First-principles data

The recoil ejection of Br from the surface of p(2×2)-reconstructed Ge(100) slab (initially adsorbate-free, tilted dimers) with HBr added at an areal density of 0.8 nm⁻² (3.839 eV Br recoil perpendicular to and away from the surface, outermost site, 1 Br–Ge surface bond, cell area 1.28 nm², 0 K, one run) was studied in r2SCAN molecular dynamics, where its kinetic energy of the Br along the normal (at 18.39 fs) equals 3.13 eV, its kinetic energy of the Br along the normal (at 38.19 fs) equals 2.23 eV, its kinetic energy of the Br along the normal (at 60.19 fs) equals 1.53 eV, its kinetic energy of the Br along the normal (at 90.99 fs) equals 0.93 eV and its kinetic energy of the Br along the normal (at 126.19 fs) equals 0.66 eV.